formula & space group & method & remark & result \\
\hline
ordered SrSe$_{0.75}$S$_{0.25}$ & Pm$\bar{3}$m & LAK & - & hole mass (harmonic mean over directions) 0.525 m_e; energy of mixing from SrSe and SrS in the Fm-3m structure 11.50 meV/atom \\
CaPbSnHfO$_{6}$ & Pmm2 & GGA-PBE & - & hole mass (harmonic mean over directions) 0.772 m_e \\
ZrSnGeSi$_{3}$N$_{8}$ & Pm & r2SCAN+rVV10 & doubtful & hole mass (harmonic mean over directions) 2.410 m_e \\
Zn$_{3}$CdS$_{3}$Se & Amm2 & r²SCAN & - & hole mass (harmonic mean over directions) 0.401 m_e; shear modulus (Hill average) 27.31 GPa; Young's modulus (Hill average) 72.32 GPa; highest zone-centre vibration of the computed cell 313.5 cm⁻¹; energy of mixing from Zn4S3Se and Cd4S3Se in the Amm2 structure 36.07 meV/atom; Poisson's ratio (Hill average) 0.324 \\
Mg$_{8}$S$_{6}$TeSe & Pm & PBE+D3 & doubtful & hole mass (harmonic mean over directions) 0.695 m_e \\
HfZrBr$_{4}$Cl$_{4}$ & P2 & PBE+D3(BJ) & doubtful & hole mass (harmonic mean over directions) 1.637 m_e \\
CsRb3H4 & Pm-3m & GGA-PBE & - & hole mass (harmonic mean over directions) 0.774 m_e \\
ordered AlAs$_{0.5}$Sb$_{0.5}$ & R3m & GGA-PBE & - & hole mass (harmonic mean over directions) 0.179 m_e; shear modulus (Hill average) 33.07 GPa; Young's modulus (Hill average) 82.94 GPa; elastic constant C11 104.7 GPa; elastic constant C12 33.29 GPa \\
SrPbTiSnO$_{6}$ & F$\bar{4}$3m & PBE+U & doubtful & hole mass (harmonic mean over directions) 1.355 m_e \\
ScInSi2O7 & C2 & r²SCAN & - & hole mass (harmonic mean over directions) 2.268 m_e \\
Sc3GaBAl3N8 & Pm & DFT-LDA & - & hole mass (harmonic mean over directions) 1.616 m_e \\
ordered Ga$_{0.375}$Al$_{0.625}$Sb & Cm & TPSS & - & hole mass (harmonic mean over directions) 0.118 m_e \\
Hg$_{2}$Zn$_{3}$SeTe$_{4}$ & Imm2 & PBE+D3 & - & hole mass (harmonic mean over directions) 0.125 m_e \\
AlRhTa$_{2}$O$_{8}$ & Imm2 & mBJ & doubtful & hole mass (harmonic mean over directions) 2.172 m_e \\
Zn$_{2}$ZrTiO$_{6}$ & C2/m & PW91 & doubtful & hole mass (harmonic mean over directions) 2.024 m_e \\
Pb$_{2}$MoWO$_{8}$ & I$\bar{4}$ & GGA-PBEsol & - & hole mass (harmonic mean over directions) 1.358 m_e; energy of mixing from PbWO4 and PbMoO4 in the I41/a structure 0.192 meV/atom \\